DFT results

When alunite (KAl3(SO4)2(OH)6) is calculated with B3LYP, the bulk elastic modulus is 53 GPa.
Experiment gives SnS (Pnma) a smallest direct gap of 1.3 eV (orthorhombic, approximate). We ran r2SCAN on α-SnS in Pnma and found that its calculated smallest valence-to-conduction band separation at the same k-point is 1.47 eV.